DFT results

Ba₃SiCl₂ (space group Immm, orthorhombic), Vac_Cl (q = 0) defect, 30 atoms per supercell, pure elements as reference
functional: DFT-r2SCAN
formation energy E_f: 4.71 eV

Sr₂Rh₄InAs₃ (space group P4̄m2, tetragonal), Vac_Rh (q = 0) defect (site 2 of 3), 30 atoms per supercell, pure elements as reference
functional: r2SCAN+D3(BJ)
formation energy E_f: 1.40 eV

Pt₂NiCuAl₂ (space group R3m, rhombohedral), Hᵢ (q = 0) defect, 24 atoms per supercell, pure elements as reference
functional: r2SCAN+SOC
remark: doubtful: it includes the strain energy of another functional's geometry
formation energy E_f: 0.13 eV

ZnTe (space group P-3m1), neutral Te vacancy, 36-atom cell, Zn-rich
functional: HSE06+D3(BJ)
remark: doubtful: it includes the strain energy of another functional's geometry
formation energy E_f: 2.05 eV

Ta₂MoVS₈ (space group Pmm2, orthorhombic), Va_S (q = 0) defect (next to 1 Mo and 2 Ta), 24 atoms per supercell, pure elements as reference
functional: rVV10
formation energy E_f: 3.14 eV

A15 Mo₃Ge (space group Pm3̄n, cubic), Cᵢ (q = 0) defect, supercell of 32 atoms, under germanium-rich conditions
functional: DFT-PBEsol
formation energy E_f: 4.09 eV

La₂Ir₂Cu (space group C2/m, monoclinic), Cu_Ir (q = 0) defect, 30 atoms per supercell, pure elements as reference
functional: PET-OMAD-S (machine-learned potential)
formation energy E_f: 0.28 eV

Nb₂CuSn (space group P4/mmm, tetragonal), Vac_Cu (q = 0) defect, 32 atoms per supercell, pure elements as reference
functional: optPBE-vdW
remark: doubtful: it includes the strain energy of another functional's geometry
formation energy E_f: 1.45 eV

TaVMn₂Ir₂Al₂ (space group P4̄m2, tetragonal), Al_Mn (q = 0) defect, 32 atoms per supercell, pure elements as reference
functional: DFT-r2SCAN
formation energy E_f: 1.04 eV

Hf₃Ru₂Ir (space group P4/mmm, tetragonal), Vac_Ru (q = 0) defect, 24 atoms per supercell, pure elements as reference
functional: MACE-MPA-0 (machine-learned potential)
formation energy E_f: 2.48 eV

Sc₃Pd₂In₄ (space group P6̄, hexagonal), Sc_In (q = 0) defect (9-fold site), 27 atoms per supercell, pure elements as reference
functional: mBEEF
remark: doubtful: it includes the strain energy of another functional's geometry
formation energy E_f: 1.65 eV

Pd4Ni2Ge2Si (space group Amm2), neutral Pd-on-Si antisite, 36-atom cell, from the pure elements
functional: r2SCAN+rVV10
formation energy E_f: 4.05 eV

MgY2In9 (space group P4/mmm), neutral Y vacancy, 24-atom cell, from the pure elements
functional: r2SCAN+SOC
remark: doubtful: it includes the strain energy of another functional's geometry
formation energy E_f: 2.29 eV

NaNbS₆ (space group Cc, monoclinic), Heᵢ (q = 0) defect, 32 atoms per supercell, pure elements as reference
functional: DFT (LDA)
remark: doubtful: it includes the strain energy of another functional's geometry
formation energy E_f: 0.09 eV

IrRh (space group Pmmn), neutral Ir vacancy, 32-atom cell, Ir-rich
functional: DFT-PBEsol
formation energy E_f: 2.16 eV

In₃GaAl₄As₈ (space group Pm, monoclinic), Vac_Al (q = 0) defect (site 1 of 4), 32 atoms per supercell, pure elements as reference
functional: PBEsol+D3(BJ)
remark: doubtful: it includes the strain energy of another functional's geometry
formation energy E_f: 3.95 eV

Ca₄Ag₃Bi (space group R3̄m, rhombohedral), Bi_Ca (q = 0) defect (next to 5 Ag, 3 Bi and 6 Ca), 32 atoms per supercell, pure elements as reference
functional: DFT-PBEsol
formation energy E_f: 1.09 eV

Nb₃W₄Mo (space group P4/mmm, tetragonal), W_Nb (q = 0) defect (site 1 of 2), 32 atoms per supercell, pure elements as reference
functional: PET-OMat-S (machine-learned potential)
formation energy E_f: -0.15 eV

In₅AlAs₆ (space group P1̄, triclinic), As_Al (q = 0) defect, 48 atoms per supercell, pure elements as reference
functional: r2SCAN+rVV10
formation energy E_f: 0.82 eV

Rh2InSi (space group P4/mmm), neutral Si-on-In antisite, 32-atom cell, from the pure elements
functional: OFR2
remark: doubtful: it includes the strain energy of another functional's geometry
formation energy E_f: 0.99 eV

V₃Mo₂ (space group R3̄m, rhombohedral), neutral vanadium-on-Mo antisite, supercell of 35 atoms, under molybdenum-rich conditions
functional: PET-MAD-S 1.6 (machine-learned potential)
formation energy E_f: 0.49 eV

Ti₅Pt₃ (space group P6₃/mcm, hexagonal), Vac_Ti (q = 0) defect (8-fold site), supercell of 32 atoms, under titanium-rich conditions
functional: r2SCAN+SOC
remark: doubtful: it includes the strain energy of another functional's geometry
formation energy E_f: 1.67 eV

HfTa₃C₄ (space group Cmmm, orthorhombic), Vac_C (q = 0) defect (next to 1 Hf and 5 Ta), 32 atoms per supercell, pure elements as reference
functional: DFT-HSE06
remark: doubtful: it includes the strain energy of another functional's geometry
formation energy E_f: 0.62 eV

FePtPd₂Ni₁₂ (space group Pmm2, orthorhombic), Vac_Ni (q = 0) defect (site 5 of 8), 32 atoms per supercell, pure elements as reference
functional: optPBE-vdW
remark: doubtful: it includes the strain energy of another functional's geometry
formation energy E_f: 0.78 eV

Ti₆VSb₂ (space group P6̄2m, hexagonal), neutral vanadium-on-Sb antisite, 27 atoms per supercell, pure elements as reference
functional: DFT-PBEsol
formation energy E_f: 2.62 eV

PuO2 (space group Fm-3m), neutral Li interstitial, 24-atom cell, O-rich
functional: DFT-r2SCAN
remark: doubtful: it includes the strain energy of another functional's geometry
formation energy E_f: -1.05 eV

La2Rh4CuSn3 (space group P-4m2), neutral La vacancy, 30-atom cell, from the pure elements
functional: optB88-vdW
remark: doubtful: it includes the strain energy of another functional's geometry
formation energy E_f: 3.49 eV

Cd2BiAsO6 (space group Cmc21), neutral Cd interstitial, 40-atom cell, from the pure elements
functional: DFT (LDA)
remark: doubtful: it includes the strain energy of another functional's geometry
formation energy E_f: 2.18 eV

EuC₂ (space group I4/mmm, tetragonal), Vac_Eu (q = 0) defect, supercell of 24 atoms, under carbon-rich conditions
functional: DFT-PBEsol
formation energy E_f: 5.91 eV

BaLaFeBiO₆ (space group Cm, monoclinic), Hᵢ (q = 0) defect, 30 atoms per supercell, pure elements as reference
functional: DFT-PBEsol
formation energy E_f: 0.03 eV

MgCdHg₆Se₈ (space group Amm2, orthorhombic), Cd_Hg (q = 0) defect (site 3 of 3), 32 atoms per supercell, pure elements as reference
functional: DFT-PBEsol
formation energy E_f: -0.71 eV

LaY2In (space group I-4m2), neutral La vacancy, 36-atom cell, from the pure elements
functional: vdW-DF3-opt1
remark: doubtful: it includes the strain energy of another functional's geometry
formation energy E_f: 1.73 eV